Within transition-state theory on rev-vdW-DF2//r²SCAN+rVV10, the reaction MoO2Br2 → MoO2Br* + Br* at a full inhibitor layer of acetylacetone (enol) (bound by Hacac → C5H7O2* + ½ H2; 3.4 per nm²), less one molecule per cell, on clean TiN(100) surface (surface cell area 1.78 nm², p = 10 Pa) (remark: not checked against measurements; from a constrained structure, not a true saddle; the adsorbed precursor is ionized, so this holds only at about one per cell; the top may be a constrained point on the way into the layer; with estimated vibrations) is found to have an Arrhenius activation energy for reaction from the adsorbed state (400 °C) of 0.22 eV and a log10 of the rate constant from the adsorbed state in s⁻¹ at 400 °C of 9.8.
Within transition-state theory on rev-vdW-DF2//r²SCAN+rVV10, the reaction Ru(acac)2(CO)2 → RuC12H14O6* (in which the surface's Si-N bond parts; Ru(acac)2(CO)2 = bis(acetylacetonato)dicarbonylruthenium) on a-Si3N4 surface bearing 4.3 NH2 groups and 4.3 NH groups per nm² (surface cell area 2.33 nm², p = 10 Pa) (remark: this method missed its lab check on sticking probabilities; its edge-sharing tetrahedra may be unusually reactive; one patch of a glass that a learned potential made; the slab has a lower form) is found to have an Arrhenius activation energy for reaction from the adsorbed state (250 °C) of 1.34 eV, a log10 of the rate constant from the adsorbed state in s⁻¹ at 250 °C of -1.9, a log10(k_−1/s⁻¹) for the reverse step at 250 °C of 1.1 and a log10 of the forward rate per site in s⁻¹ at 250 °C, ignoring the reverse reaction of -10.1.
Within transition-state theory on optB88-vdW//r²SCAN+rVV10, the reaction TiBr4 → TiBr3* + Br* at a full inhibitor layer of butanethiol (bound by BuSH → C4H9S* + ½ H2; 6.1 per nm²) on clean Cu(111) surface (surface cell area 1.48 nm², p = 10 Pa) (remark: not checked against measurements; an inhibitor lifts off the surface, over an unknown barrier; from a constrained structure, not a true saddle; includes a rearrangement of the surface; the inhibitors move aside, over an unknown barrier; the top may be a constrained point on the way into the layer; with estimated vibrations) is found to have an Arrhenius activation energy for reaction from the adsorbed state (400 °C) of 2.46 eV, a log10 of the rate constant from the adsorbed state in s⁻¹ at 400 °C of -6.2 and a log10 of the reactive uptake coefficient at 400 °C of -19.0.
The reaction O-H* + RuCp2 → O-Ru(C5H5)* + CpH (RuCp2 = bis(cyclopentadienyl)ruthenium) on SiO2(101) (α-cristobalite, 4.9 single SiOH/nm²) (surface cell area 1.63 nm², p = 10 Pa) was studied in transition-state theory on ωB97M-V//r²SCAN+rVV10 (remark: r2SCAN+rVV10 missed its lab check on sticking probabilities), where its Arrhenius activation energy for reaction from the adsorbed state (250 °C) equals 2.05 eV, its log10 of the rate constant from the adsorbed state in s⁻¹ at 250 °C equals -7.3, its log10(k_−1/s⁻¹) for the reverse step at 250 °C equals 7.8 and its log10 of the forward rate per site in s⁻¹ at 250 °C, ignoring the reverse reaction equals -12.5.
Within transition-state theory on r²SCAN+rVV10, the reaction [C8H17O3P]H* + RuO4 → [C8H17O3P]ORuO2(OH)* at a full inhibitor layer of octylphosphonic acid (bound by OctPO3H2 → PC8H18O3* + ½ H2; 5.7 per nm²) on clean Ru(0001) surface (surface cell area 1.57 nm², p = 10 Pa) (remark: not checked against measurements; with estimated vibrations) is found to have an Arrhenius activation energy for reaction from the adsorbed state (250 °C) of 1.32 eV, a log10 A (s⁻¹), reaction from the adsorbed state, 250 °C of 10.9, a log10 of the rate constant from the adsorbed state in s⁻¹ at 250 °C of -1.9, a log10(k_−1/s⁻¹) for the reverse step at 250 °C of -5.9 and a log10 of the reactive uptake coefficient at 250 °C of -9.3.
Within transition-state theory on rev-vdW-DF2//r²SCAN+rVV10, the reaction Ru(CO)3(tmm·H)* + H2 → Ru(CO)2(tmm·H)(H2)* + CO on amorphous MoO3 with 4.1 OH per nm² (a model of molybdenum's native oxide), carrying the product of O-H* + Ru(tmm)(CO)3 → O-Ru(CO)3(tmm·H)* (surface cell area 1.46 nm², p = 10 Pa) (remark: not checked against measurements; one patch of a glass that a learned potential made; the ligand could probably leave far faster unaided; with estimated vibrations) is found to have an Arrhenius activation energy for reaction from the adsorbed state (250 °C) of 1.58 eV, a log10 of the rate constant from the adsorbed state in s⁻¹ at 250 °C of -1.7, a log10(k_−1/s⁻¹) for the reverse step at 250 °C of 8.8 and a log10 of the reactive uptake coefficient at 250 °C of -12.9.
The reaction [C6H6N]* + HfCl4 → Cl* + [C6H6N]HfCl3 at a full inhibitor layer of aniline (bound by aniline + OH* → C6H6N* + H2O; 4.6 per nm²) on m-HfO2(-111) with surface hydroxyls present as bridging OH (2.3 nm⁻²) and terminal OH (2.3 nm⁻²) (surface cell area 1.31 nm², p = 10 Pa) was studied in transition-state theory on ωB97M-V//r²SCAN+rVV10 (remark: not checked against measurements; a higher saddle may lie on the way; an unconfirmed saddle; with estimated vibrations), where its Arrhenius activation energy for reaction from the adsorbed state (250 °C) equals 2.54 eV, its log10 of the rate constant from the adsorbed state in s⁻¹ at 250 °C equals -13.3, its log10(k_−1/s⁻¹) for the reverse step at 250 °C equals -11.0 and its log10 of the reactive uptake coefficient at 250 °C equals -26.6.
Within transition-state theory on HSE06-D3(BJ)//r²SCAN+rVV10, the reaction Hf(OtBu)4 → Hf(OtBu)3* + OtBu* (Hf(OtBu)4 = tetrakis(tert-butoxo)hafnium) on a-Al2O3 (F coverage: 7.2 nm⁻²) (surface cell area 2.22 nm², p = 10 Pa) (remark: r2SCAN+rVV10 missed its lab check on sticking probabilities; a higher saddle may lie on the way; an unconfirmed saddle; includes a rearrangement of the surface; one patch of a glass that a learned potential made; the slab has a lower form; with estimated vibrations) is found to have an Arrhenius activation energy for reaction from the adsorbed state (250 °C) of 0.27 eV and a log10 of the rate constant from the adsorbed state in s⁻¹ at 250 °C of 12.1.
The reaction C4H10N* + H2O → BuNH2 + OH* at a full inhibitor layer of butylamine (bound by BuNH2 → C4H10N* + ½ H2; 6.1 per nm²) on clean W(110) surface (surface cell area 1.48 nm², p = 10 Pa) was studied in transition-state theory on r²SCAN+rVV10 (remark: this method missed its lab check on layers' densities and losses), where its Arrhenius activation energy for reaction from the adsorbed state (250 °C) equals 0.56 eV, its log10 A (s⁻¹), reaction from the adsorbed state, 250 °C equals 9.7, its log10 of the rate constant from the adsorbed state in s⁻¹ at 250 °C equals 4.3 and its log10 of the reactive uptake coefficient at 250 °C equals -8.4.
The reaction SiCl4 → SiCl3* + Cl* (opening one of the surface's Si-Ge bonds) on Si0.5Ge0.5(100)(2×1) at 1 ML Cl coverage (one Cl on each dimer atom) (surface cell area 1.22 nm², p = 10 Pa) was studied in transition-state theory on rev-vdW-DF2//r²SCAN+rVV10 (remark: this method missed its lab check on sticking probabilities; one random arrangement of the alloy), where its Arrhenius activation energy for reaction from the adsorbed state (250 °C) equals 2.81 eV, its log10 of the rate constant from the adsorbed state in s⁻¹ at 250 °C equals -14.9, its log10(k_−1/s⁻¹) for the reverse step at 250 °C equals 1.1 and its log10 of the forward rate per site in s⁻¹ at 250 °C, ignoring the reverse reaction equals -24.9.
Within transition-state theory on optB88-vdW//r²SCAN+rVV10, the reaction aniline → NHPh* + H* (by N-H scission) on clean CoSi2(111) terminated by a Si-Co-Si trilayer (surface cell area 1.10 nm², p = 10 Pa) (remark: r2SCAN+rVV10 missed its lab check on sticking probabilities; with estimated vibrations) is found to have an Arrhenius activation energy for reaction from the adsorbed state (250 °C) of 0.76 eV, a log10 of the rate constant from the adsorbed state in s⁻¹ at 250 °C of 5.9, a log10(k_−1/s⁻¹) for the reverse step at 250 °C of 2.0 and a log10 of the reactive uptake coefficient at 250 °C of -2.8.